Calculated properties

compound  symmetry  system  functional  remark  specific surface energy [J m⁻²]
SrAuBi2  P4/nmm  (100) surface, 7.1 Å film  HSE06 hybrid DFT  doubtful: it includes the strain energy of another functional's geometry  0.46
Mg<sub>3</sub>PtPd(010)  Cmcm, No. 63  15.9 Å thick film  PET-MAD-S 1.6 (machine-learned potential)  -  0.71
HfTi<sub>4</sub>MoN<sub>6</sub>(100)  C2/m, No. 12  13.6 Å thick film  HSE03  doubtful: it includes the strain energy of another functional's geometry  2.55
LuCo<sub>2</sub>Ge<sub>2</sub>(100)  I4/mmm, No. 139  7.7 Å thick film  HSE06 hybrid DFT  doubtful: it includes the strain energy of another functional's geometry  2.12